RuCo8 (I4/mmm) was studied in DFT-PBEsol, where its magnetic moment per atom equals 1.38 μ_B/atom.
the orthorhombic Co3Si(100) surface (No. 59) (4.0 Å film) was studied in PBEsol+SOC, where its magnetic moment per atom equals 1.03 μ_B/atom.